the second intermediate in the aqueous cleavage of the Si-Ge bond of SiH2(GeH3)-GeH3 (a cluster model of SiGe) by HF with acetic acid, 3 further explicit waters, etchant at 1 mol/L, its parts already together, associative path; at this point: with the bond broken and a new group on the center; ωB97M-V/SMD//B3LYP-D4; WBI(Si–Ge_leaving): 0.06; IAO partial charge of the central Si: 0.89 e; leaving-germanium IAO charge: -0.31 e; WBI of the newly formed Si–F bond: 0.56